According to r2SCAN, Eu on InAs(001) has an interface energy of -3.58 J/m².